First-principles data

transition-state theory on r2SCAN+rVV10 predicts that the reaction N-H* + MoO2Cl2 → N-MoO2Cl* + HCl at a full inhibitor layer of phenol (bound by phenol → C6H5O* + H*; 1.7 per nm²), less one molecule per cell, on amorphous Si3N4 with 4.3 NH2 and 4.3 NH per nm² (1.16 nm² cell, gas at 10 Pa) (remark: not checked against measurements; its edge-sharing tetrahedra may be unusually reactive; one patch of a glass that a learned potential made; the slab has a lower form; with estimated vibrations) has an Arrhenius activation energy for reaction from the adsorbed state (400 °C) of 0.98 eV, a log10 A (s⁻¹), reaction from the adsorbed state, 400 °C of 13.2, a log10 of the forward rate constant from the adsorbed state (s⁻¹) at 400 °C of 5.9 and a log10 of the reaction probability per surface collision at 400 °C of -2.3. transition-state theory on HSE06-D3(BJ)//r2SCAN+rVV10 predicts that the reaction O-H* + Ru(acac)2(CO)2 → O-Ru(acac)(CO)2* + Hacac (Ru(acac)2(CO)2 = bis(acetylacetonato)dicarbonylruthenium) at a full inhibitor layer of acetic acid (bound by AcOH + OH* → C2H3O2* + H2O; 3.4 per nm²), less one molecule per cell, on amorphous SiO₂ surface with an OH density of 4.1 nm⁻² (1.45 nm² cell, gas at 10 Pa) (remark: not checked against measurements; one patch of a glass that a learned potential made; the slab has a lower form; with estimated vibrations) has an Arrhenius activation energy for reaction from the adsorbed state (250 °C) of 1.32 eV, a log10 of the forward rate constant from the adsorbed state (s⁻¹) at 250 °C of -1.4, a log10(k_−1/s⁻¹) for the reverse step at 250 °C of 7.6, an Arrhenius activation energy for product desorption into the gas phase at 250 °C of 0.68 eV, a log10 of the desorption rate constant of the gaseous product in s⁻¹ at 250 °C of 12.3 and a log10 of the reaction probability per surface collision at 250 °C of -10.9. transition-state theory on r2SCAN+rVV10 gives the reaction MoCl5 → MoCl4* + Cl* at a full inhibitor layer of acetone (bound by acetone → C3H5O* + ½ H2; 4.6 per nm²), less one molecule per cell, on bare Mo(110) (1.54 nm² cell, gas at 10 Pa) (remark: not checked against measurements; from a constrained structure, not a true saddle; other bonds change too; the inhibitors move aside, over an unknown barrier; with estimated vibrations) an Arrhenius activation energy for reaction from the adsorbed state (400 °C) of 1.17 eV, a log10 A (s⁻¹), reaction from the adsorbed state, 400 °C of 13.2, a log10 of the forward rate constant from the adsorbed state (s⁻¹) at 400 °C of 4.4, a log10(k_−1/s⁻¹) for the reverse step at 400 °C of 8.3 and a lg(rf / s⁻¹) per site, reverse reaction excluded, T = 400 °C of 3.9. transition-state theory on HSE06-D3(BJ)//r2SCAN+rVV10 gives the reaction [C2H5O]* + HfI4 → I* + [C2H5O]HfI3 at a full inhibitor layer of ethanol (bound by EtOH + OH* → C2H5O* + H2O; 5.9 per nm²), less one molecule per cell, on amorphous HfO₂ surface with an OH density of 6.7 nm⁻² (1.19 nm² cell, gas at 10 Pa) (remark: not checked against measurements; a lower path may exist; from a constrained structure, not a true saddle; one patch of a glass that a learned potential made; the top may be a constrained point on the way into the layer; with estimated vibrations) an Arrhenius activation energy for reaction from the adsorbed state (250 °C) of 0.59 eV, a log10 of the forward rate constant from the adsorbed state (s⁻¹) at 250 °C of 6.3 and a log10 of the reaction probability per surface collision at 250 °C of -1.3. transition-state theory on rev-vdW-DF2//r2SCAN+rVV10 predicts that the reaction C3H9OSi* + H2 → C3H10OSi + H* at a full inhibitor layer of (diethylamino)trimethylsilane (bound by SiMe3(NEt2) + H* → SiC3H9* + C4H11N; 2.7 per nm²) on amorphous Al₂O₃ surface with an OH density of 7.2 nm⁻² (1.11 nm² cell, gas at 10 Pa) (remark: r2SCAN+rVV10 missed its lab check on layers' densities and losses; one patch of a glass that a learned potential made; the slab has a lower form) has an Arrhenius activation energy for reaction from the adsorbed state (250 °C) of 1.67 eV, a log10 of the forward rate constant from the adsorbed state (s⁻¹) at 250 °C of -5.9, a log10(k_−1/s⁻¹) for the reverse step at 250 °C of 7.9, an Arrhenius activation energy for product desorption into the gas phase at 250 °C of 0.97 eV, a log10 of the desorption rate constant of the gaseous product in s⁻¹ at 250 °C of 9.0 and a log10 of the reaction probability per surface collision at 250 °C of -19.1. transition-state theory on r2SCAN+rVV10 predicts that the reaction O-H* + Ru(tmm)(CO)3 → O-Ru(CO)3(tmm·H)* (Ru(tmm)(CO)3 = tricarbonyl(trimethylenemethane)ruthenium) at a full inhibitor layer of butylphosphonic acid (bound by BuPO3H2 + OH* → PC4H10O3* + H2O; 1.4 per nm²), less one molecule per cell, on W native oxide, modeled as a-WO₃ with 4.1 OH/nm² (1.46 nm² cell, gas at 10 Pa) (remark: not checked against measurements; from a constrained structure, not a true saddle; one patch of a glass that a learned potential made; with estimated vibrations) has an Arrhenius activation energy for reaction from the adsorbed state (250 °C) of 0.51 eV, a log10 A (s⁻¹), reaction from the adsorbed state, 250 °C of 13.0, a log10 of the forward rate constant from the adsorbed state (s⁻¹) at 250 °C of 8.1, a log10(k_−1/s⁻¹) for the reverse step at 250 °C of 2.1 and a lg(rf / s⁻¹) per site, reverse reaction excluded, T = 250 °C of 0.8. transition-state theory on optB88-vdW//r2SCAN+rVV10 predicts that the reaction Hf(NMe2)4 → C8H23HfN4* + H* (by C-H scission; Hf(NMe2)4 = tetrakis(dimethylamido)hafnium) at a full inhibitor layer of pyridine (bound by pyridine → pyridine*; 2.5 per nm²) on pristine Ru(0001) (1.57 nm² cell, gas at 10 Pa) (remark: not checked against measurements; an unconfirmed saddle; the inhibitors move aside, over an unknown barrier; with estimated vibrations) has an Arrhenius activation energy for reaction from the adsorbed state (250 °C) of 0.78 eV, a log10 of the forward rate constant from the adsorbed state (s⁻¹) at 250 °C of 1.1, a log10(k_−1/s⁻¹) for the reverse step at 250 °C of 10.8 and a log10 of the reaction probability per surface collision at 250 °C of -8.9. transition-state theory on rev-vdW-DF2//r2SCAN+rVV10 gives the reaction HfCp2Cl2 → C10H9Cl2Hf* + H* (by C-H scission; HfCp2Cl2 = dichlorobis(cyclopentadienyl)hafnium) at a full inhibitor layer of aniline (bound by aniline → C6H6N* + ½ H2; 2.0 per nm²) on pristine W(110) (1.48 nm² cell, gas at 10 Pa) (remark: not checked against measurements; with estimated vibrations) an Arrhenius activation energy for reaction from the adsorbed state (250 °C) of 0.56 eV, a log10 of the forward rate constant from the adsorbed state (s⁻¹) at 250 °C of 7.7, a log10(k_−1/s⁻¹) for the reverse step at 250 °C of 4.5 and a log10 of the reaction probability per surface collision at 250 °C of -2.1. transition-state theory on optB88-vdW//r2SCAN+rVV10 predicts that the reaction HfCl4 → HfCl3* + Cl* at a full inhibitor layer of iodoethane (bound by EtI → C2H5* + I*; 2.7 per nm²), less one molecule per cell, on pristine Cu(111) (1.48 nm² cell, gas at 10 Pa) (remark: not checked against measurements; with estimated vibrations) has an Arrhenius activation energy for reaction from the adsorbed state (250 °C) of 0.30 eV, a log10 of the forward rate constant from the adsorbed state (s⁻¹) at 250 °C of 10.2, a log10(k_−1/s⁻¹) for the reverse step at 250 °C of 11.8 and a lg(rf / s⁻¹) per site, reverse reaction excluded, T = 250 °C of 4.1. transition-state theory on r2SCAN+rVV10 gives the reaction MoOCl4 → MoOCl3* + Cl* at a full inhibitor layer of butylphosphonic acid (bound by BuPO3H2 → PC4H10O3* + ½ H2; 5.6 per nm²) on bare TiN(100) slab (1.78 nm² cell, gas at 10 Pa) (remark: not checked against measurements; a surface atom is drawn up, over an unknown barrier; each molecule is taken to wait as the bound ion; from a constrained structure, not a true saddle; its electronic state is in doubt; the adsorbed precursor is ionized, so this holds only at about one per cell; with estimated vibrations) an Arrhenius activation energy for reaction from the adsorbed state (400 °C) of 6.03 eV, a log10 A (s⁻¹), reaction from the adsorbed state, 400 °C of 10.9 and a log10 of the forward rate constant from the adsorbed state (s⁻¹) at 400 °C of -34.2.